Simulation summary

Compound	System	Theory	Remark	log10 uptake rate on Ru(0001) minus log10 uptake rate on SiO2 at 250 °C	log10 uptake rate on Ru(0001) minus log10 uptake rate on SiO2 at 350 °C
clean Ru(0001) vs. amorphous SiO2 with 4.1 OH/nm²	initial uptake of bis(ethylcyclopentadienyl)ruthenium after the inhibitor 2,2,6,6-tetramethyl-3,5-heptanedione (enol) (100 Pa; a full layer wherever it stays), precursor at 10 Pa	transition-state theory on optB88-vdW//r²SCAN+rVV10 (no better than guessing on published processes)	r2SCAN+rVV10 missed its lab check on sticking probabilities; first steps on ideal surfaces, not a film's selectivity; one patch of a glass that a learned potential made; the slab has a lower form; this approach missed its lab check on selectivity; uptake on Ru(0001) is rough; uptake on SiO2 may be too low	14.7	12.0